DFT (r2SCAN) predicts that triclinic BaAgF6 (space group P-1) has an electron mass (at 5° from [101]) of 4.1 m_e and an electron mass (at 17° from [11−1]) of 12 m_e. DFT (r2SCAN) gives BaAuScS3 (space group P21/m) an electron mass (along b) of 0.41 m_e, an electron mass (along a) of 0.42 m_e and an electron mass (normal to the ab plane) of 13 m_e. r²SCAN+rVV10 predicts that triclinic KSbH2Br8 (space group P-1) has an electron mass (at 3° from [011]) of 0.59 m_e, an electron mass (at 13° from [110]) of 1.4 m_e and an electron mass (at 8° from [1−11]) of 2.5 m_e. r²SCAN+rVV10 predicts that monoclinic Cs3LaBi2Se6 (space group C2/m) has an electron mass (at 6° from a) of 0.43 m_e, an electron mass (along b) of 0.54 m_e and an electron mass (at 6° from the normal to the ab plane) of 3.5 m_e. r²SCAN+rVV10 predicts that trigonal LiBiSnCl6 (space group P-31c) has an electron mass (in the ab plane) of 1.2 m_e and an electron mass (along c) of 0.72 m_e. DFT (r2SCAN) gives triclinic AgCu3F7 (space group P-1) an electron mass (at 12° from a) of 5.0 m_e, an electron mass (at 18° from [1−1−1]) of 9.5 m_e and an electron mass (at 23° from [11−1]) of 22 m_e. DFT (r2SCAN) gives Ba2La3Si3O12F (space group P63/m) an electron mass (along c) of 17 m_e. r²SCAN+rVV10 predicts that monoclinic GaTeF (space group Pm) has an electron mass (along b) of 0.14 m_e, an electron mass (at 8° from [10−1]) of 1.8 m_e and an electron mass (at 5° from [101]) of 2.2 m_e. DFT (r2SCAN) predicts that tetragonal Cu2ZnTiS4 (space group I-42m) has an electron mass (in the ab plane) of 1.0 m_e and an electron mass (along c) of 3.0 m_e. r²SCAN+U predicts that monoclinic V5O12 (space group C2) has an electron mass (at 6° from a) of 4.6 m_e, an electron mass (along b) of 5.2 m_e and an electron mass (at 6° from the normal to the ab plane) of 10 m_e. r²SCAN+U predicts that alpha-dicobalt diphosphate has an electron mass (along b) of 42 m_e. DFT (r2SCAN) gives monoclinic CrPaO5 (space group C2) an electron mass (along b) of 3.4 m_e and an electron mass (along a) of 3.7 m_e. r²SCAN+rVV10 gives Na2O2·8H2O (space group C2/c) an electron mass (at 19° from c) of 2.2 m_e and an electron mass (across that direction) of 0.59 m_e. DFT (r2SCAN) gives rhombohedral GdBiO3 (space group R-3) an electron mass (in the ab plane) of 1.4 m_e and an electron mass (along c) of 0.40 m_e. r²SCAN+U gives rhombohedral NaAgMn2Cl6 (space group R3) an electron mass (in the ab plane) of 0.39 m_e and an electron mass (along c) of 0.46 m_e. DFT (r2SCAN) predicts that tetragonal BaNbO2N (space group P4mm) has an electron mass (in the ab plane) of 0.40 m_e and an electron mass (along c) of 9.4 m_e.